Computed values

Within transition-state theory on rev-vdW-DF2//r2SCAN+rVV10 (no better than guessing on published processes), the initial uptake of MoO2Cl2 with no inhibitor on Ru(0001), with a full layer of H in fcc hollows versus amorphous HfO2 with 6.7 OH per nm² (p_precursor = 10 Pa) (remark: this method missed its lab check on sticking probabilities; first steps on ideal surfaces, not a film's selectivity; one patch of a glass that a learned potential made; the limits are for a further step that takes 1 s or no time; this approach missed its lab check on selectivity; uptake on H-covered Ru may be too low) is found to have a lower limit of log10 of the uptake rate on H-covered Ru over that on HfO2 (250 °C) of -17.0, a lower limit of log10 of the uptake rate on H-covered Ru over that on HfO2 (400 °C) of -17.0, a lower limit of log10 of the uptake rate on H-covered Ru over that on HfO2 (550 °C) of -16.6, a upper limit of log10 of the uptake rate on H-covered Ru over that on HfO2 (250 °C) of -11.3, a upper limit of log10 of the uptake rate on H-covered Ru over that on HfO2 (400 °C) of -9.6 and a upper limit of log10 of the uptake rate on H-covered Ru over that on HfO2 (550 °C) of -8.2.